α-Al2O3, pair made of a Mg substitutional on Al and a Hf substitutional on Al, charge +1, spin 1/2, about C1 symmetry, nucleus: Al with 6 O at 1.85 to 1.95 Å, 3.28 Å from the atom with the most spin | PBEsol on HSE06 geometries (remark: the isotropic part lacks core polarization) | isotropic ²⁷Al hyperfine coupling a -7.53 MHz | axial ²⁷Al hyperfine coupling b (A∥ = a + 2b) 0.66 MHz
wurtzite AlN [P63mc], Li substitutional on Al, charge 0, spin 1, about Cs symmetry, nucleus: Al with 4 N at 1.87 to 1.89 Å, 1.89 Å from the atom with the most spin | DD-PBE0 on HSE06 geometries (remark: the isotropic part lacks core polarization) | isotropic ²⁷Al hyperfine coupling a -13.1 MHz | axial ²⁷Al hyperfine coupling b (A∥ = a + 2b) 0.54 MHz